First-principles data

| formula | space group | system | expt. | theory | remark | calculated smallest direct gap [eV] |
|---|---|---|---|---|---|---|
| monoclinic SnCdNa₂Se₄ | C2/m | (010) surface plane, 6.0-Å-thick slab | - | PBE0@PBE | - | 2.321 |
| rhombohedral BiSnSbTe₄ | R3m | - | - | rev-vdW-DF2 | - | 0.217 |
| rocksalt ScN | - | - | smallest direct gap 2.1 eV (rock-salt) | revPBE | doubtful: the gap is so narrow that the bands may be crossed or inverted | 0.969 |
| rhombohedral Bi₂SSeTe | R3m | nanosheet, thickness of 2 layers | - | HSE06@PBE | - | 1.293 |